Calculated properties

According to r2SCAN+rVV10, neutral V_N (next to 1 Ge and 3 Si) in rhombohedral ordered Sn0.5Ge0.5Si2N4 in R3m (28-atom simulation cell) (remark: doubtful) has a net spin magnetization integrated over the cell of 0.156 μB and a largest local magnetic moment (spin contribution) of 0.016 μB.

According to PBEsol+D3(BJ), a (11-20)-oriented wurtzite aluminum antimonide surface (8.7 Å thick) has a CBM depth below vacuum of 3.9 eV. Measurements on AlSb (zincblende, F-43m) find an electron affinity of 3.64 eV (298 K).

According to GGA-PBEsol, a 2D sheet of tin(II) selenide (SnSe) has an ionisation energy of 4.2 eV.

According to GGA-PBE, a (001)-oriented C49-titanium disilicide surface (12.5 Å thick) has a work function φ of 4.4 eV. In experiments on TiSi2 (Fddd), the work function is 4 eV.